Calculated properties

Calculations on bismuth oxysulphide (Bi2O2S) (space group Pnma) with hybrid DFT (HSE06) yield a calculated minimum direct energy gap of 2.01 eV.

Calculations on PbCl2-type barium chlorobromide (space group Pnma) with r2SCAN0 yield a calculated Eg of 7.14 eV.

With r2SCAN+rVV10, we obtain for NSCl (space group Immm) a magnetic moment of 0.00 μB/atom.

With DFT (r2SCAN), we obtain for NpOSe (space group P4/nmm) a ΔEf of -2.74 eV atom⁻¹.